First-principles data

pair of neutral O and Hf atoms in vacuum, lowest-energy state found, with respect to the isolated atoms
functional: scalar-relativistic Hartree-Fock
remark: not checked against measurements; lacks spin-orbit coupling, which matters here
V(r = 1.4 Å): -0.209 eV
V(r = 1.5 Å): -2.983 eV

pair of neutral Tc and W atoms in vacuum, lowest-energy state found, with respect to the isolated atoms
functional: scalar-relativistic Hartree-Fock
remark: not checked against measurements; lacks spin-orbit coupling, which matters here
V(r = 1.8 Å): 5.295 eV
V(r = 2 Å): 2.427 eV

pair of neutral Br and Lu atoms in vacuum, lowest-energy state found, with respect to the isolated atoms
functional: scalar-relativistic CCSD(T)
remark: not checked against measurements
V(r = 1.4 Å): 37.09 eV
V(r = 1.5 Å): 23.63 eV
V(r = 1.6 Å): 14.38 eV
V(r = 1.8 Å): 3.437 eV
V(r = 2 Å): -1.831 eV
V(r = 2.2 Å): -4.180 eV

pair of neutral Ge and Y atoms in vacuum, lowest-energy state found, with respect to the isolated atoms
functional: scalar-relativistic Hartree-Fock
remark: not checked against measurements
V(r = 0.7 Å): 609.4 eV
V(r = 0.8 Å): 365.8 eV
V(r = 0.9 Å): 232.9 eV
V(r = 1 Å): 153.6 eV
V(r = 1.1 Å): 102.9 eV
V(r = 1.2 Å): 69.30 eV

pair of neutral Nb and Pt atoms in vacuum, lowest-energy state found, with respect to the isolated atoms
functional: scalar-relativistic CCSD(T)
remark: not checked against measurements
V(r = 0.35 Å): 10721.4 eV
V(r = 0.7 Å): 1137.7 eV
V(r = 0.8 Å): 672.4 eV
V(r = 0.9 Å): 400.1 eV
V(r = 1 Å): 241.3 eV

isolated Tl⁰–Tl⁰ atom pair, lowest-energy state found, with respect to the isolated atoms
functional: scalar-relativistic Hartree-Fock
remark: not checked against measurements
V(r = 0.45 Å): 8462.2 eV
V(r = 0.5 Å): 5918.5 eV
V(r = 0.6 Å): 3156.8 eV
V(r = 0.7 Å): 1810.5 eV
V(r = 0.8 Å): 1079.2 eV
V(r = 0.9 Å): 665.4 eV

pair of neutral Ga and Sn atoms in vacuum, lowest-energy state found, with respect to the isolated atoms
functional: scalar-relativistic Hartree-Fock
remark: not checked against measurements
V(r = 1.3 Å): 45.59 eV
V(r = 1.4 Å): 30.18 eV
V(r = 1.5 Å): 20.20 eV
V(r = 1.6 Å): 13.59 eV
V(r = 1.8 Å): 6.066 eV
V(r = 2 Å): 2.000 eV

pair of neutral Ar and Zr atoms in vacuum, lowest-energy state found, with respect to the isolated atoms
functional: scalar-relativistic CCSD(T)
remark: not checked against measurements
V(r = 2.4 Å): 0.820 eV
V(r = 2.6 Å): 0.477 eV
V(r = 2.8 Å): 0.324 eV
V(r = 3 Å): 0.242 eV

pair of neutral Se and Hf atoms in vacuum, lowest-energy state found, with respect to the isolated atoms
functional: scalar-relativistic ωB97M-V
remark: not checked against measurements; lacks spin-orbit coupling, which matters here
V(r = 1.6 Å): 10.73 eV
V(r = 1.8 Å): 0.582 eV
V(r = 2 Å): -3.703 eV
V(r = 2.2 Å): -5.048 eV

pair of neutral Ni and Sb atoms in vacuum, lowest-energy state found, with respect to the isolated atoms
functional: scalar-relativistic Hartree-Fock
remark: not checked against measurements
V(r = 0.7 Å): 666.3 eV
V(r = 0.8 Å): 410.2 eV
V(r = 0.9 Å): 260.5 eV
V(r = 1 Å): 166.3 eV
V(r = 1.1 Å): 104.7 eV
V(r = 1.2 Å): 67.39 eV

pair of neutral He and Ta atoms in vacuum, lowest-energy state found, with respect to the isolated atoms
functional: scalar-relativistic ωB97M-V
remark: not checked against measurements; lacks spin-orbit coupling, which matters here
V(r = 2 Å): 0.501 eV
V(r = 2.2 Å): 0.358 eV
V(r = 2.4 Å): 0.253 eV
V(r = 2.6 Å): 0.170 eV
V(r = 2.8 Å): 0.108 eV
V(r = 3 Å): 0.065 eV

pair of neutral Ru and Pt atoms in vacuum, lowest-energy state found, with respect to the isolated atoms
functional: scalar-relativistic CCSD(T)
remark: not checked against measurements
V(r = 0.4 Å): 7774.1 eV
V(r = 1 Å): 250.1 eV

pair of neutral Cl and Os atoms in vacuum, lowest-energy state found, with respect to the isolated atoms
functional: scalar-relativistic CCSD(T)
remark: not checked against measurements; lacks spin-orbit coupling, which matters here
V(r = 1 Å): 130.6 eV
V(r = 1.1 Å): 81.19 eV
V(r = 1.2 Å): 50.07 eV
V(r = 1.3 Å): 30.54 eV
V(r = 1.4 Å): 18.09 eV
V(r = 1.5 Å): 10.04 eV

pair of neutral Sr and Cd atoms in vacuum, lowest-energy state found, with respect to the isolated atoms
functional: scalar-relativistic MP2
remark: not checked against measurements; less sure, as one determinant describes the pair poorly
V(r = 1.6 Å): 22.41 eV

an isolated pair of neutral C and Pt atoms, lowest electronic state found, relative to the separate atoms
functional: scalar-relativistic Hartree-Fock
remark: not checked against measurements; lacks spin-orbit coupling, which matters here
V(r = 1.4 Å): 0.887 eV
V(r = 1.5 Å): -0.863 eV

an isolated pair of neutral Be and Ru atoms, lowest electronic state found, relative to the separate atoms
functional: scalar-relativistic PBE0
remark: not checked against measurements
V(r = 0.125 Å): 8156.9 eV
V(r = 0.15 Å): 5898.6 eV
V(r = 0.2 Å): 3460.2 eV
V(r = 0.25 Å): 2243.6 eV
V(r = 0.3 Å): 1509.3 eV
V(r = 0.35 Å): 1034.2 eV

pair of neutral Nb and Ir atoms in vacuum, lowest-energy state found, with respect to the isolated atoms
functional: scalar-relativistic PBE0
remark: not checked against measurements
V(r = 0.35 Å): 10571.3 eV
V(r = 0.4 Å): 7258.1 eV
V(r = 0.45 Å): 5070.0 eV
V(r = 0.5 Å): 3582.5 eV
V(r = 0.6 Å): 1920.8 eV
V(r = 0.7 Å): 1105.5 eV

an isolated pair of neutral Pd and Hf atoms, lowest electronic state found, relative to the separate atoms
functional: scalar-relativistic LDA
remark: not checked against measurements; lacks spin-orbit coupling, which matters here
V(r = 1.8 Å): -0.943 eV
V(r = 2 Å): -3.746 eV
V(r = 2.2 Å): -4.432 eV

pair of neutral P and Au atoms in vacuum, lowest-energy state found, with respect to the isolated atoms
functional: scalar-relativistic CCSD(T)
remark: not checked against measurements
V(r = 1.1 Å): 81.10 eV
V(r = 1.2 Å): 50.29 eV
V(r = 1.3 Å): 30.98 eV
V(r = 1.4 Å): 18.63 eV
V(r = 1.5 Å): 10.64 eV
V(r = 1.6 Å): 5.469 eV

pair of neutral Ne and Bi atoms in vacuum, lowest-energy state found, with respect to the isolated atoms
functional: scalar-relativistic r2SCAN
remark: not checked against measurements
V(r = 0.6 Å): 723.5 eV
V(r = 0.7 Å): 430.5 eV
V(r = 0.8 Å): 269.4 eV

pair of neutral Al and Ir atoms in vacuum, lowest-energy state found, with respect to the isolated atoms
functional: scalar-relativistic PBE0
remark: not checked against measurements
V(r = 0.6 Å): 795.6 eV
V(r = 0.7 Å): 469.1 eV
V(r = 0.8 Å): 288.1 eV

an isolated pair of neutral Sb and Re atoms, lowest electronic state found, relative to the separate atoms
functional: scalar-relativistic MP2
remark: not checked against measurements
V(r = 0.45 Å): 5778.5 eV
V(r = 1 Å): 296.0 eV

pair of neutral He and Ni atoms in vacuum, lowest-energy state found, with respect to the isolated atoms
functional: scalar-relativistic CCSD(T)
remark: not checked against measurements
V(r = 0.6 Å): 66.08 eV
V(r = 0.7 Å): 38.45 eV
V(r = 0.8 Å): 22.38 eV
V(r = 0.9 Å): 12.91 eV
V(r = 1 Å): 7.421 eV
V(r = 1.1 Å): 4.334 eV

pair of neutral Ti and As atoms in vacuum, lowest-energy state found, with respect to the isolated atoms
functional: scalar-relativistic CCSD(T)
remark: not checked against measurements
V(r = 0.25 Å): 7872.0 eV
V(r = 0.3 Å): 5116.8 eV
V(r = 0.35 Å): 3522.7 eV
V(r = 0.4 Å): 2511.6 eV
V(r = 0.45 Å): 1752.6 eV
V(r = 0.5 Å): 1248.9 eV